First-principles data

crystal  system  method  remark  harmonic wavenumber [cm-1]
H-terminated Si(001)-(2×1)  band of the antisymmetric stretch of H bonded to two Si (one mode per cell) at the reacting site after the step H* + H* → H2(g) (with both atoms from the first of two neighbouring top atoms that aren't dimerised (SiH-H and SiH-H); each site atom also has an outer H), 2.4 nm² cell  rev-vdW-DF2  the product may have lower forms  1510
amorphous SiO2 with 4.1 OH per nm²  band of the Si-O stretch of OH bonded to Si (the 2nd highest in wavenumber of 3 such; one mode per cell) at the reacting site after the step O-SiHCl2* + H2O → O-SiHCl(OH)* + HCl (earlier: SiHCl3 binds at O-H and loses Cl as HCl), 1.5 nm² cell  DFT (PBEsol)  such values missed their lab check in r2SCAN+rVV10; one small patch, and a learned potential made the glass; the product may have lower forms  979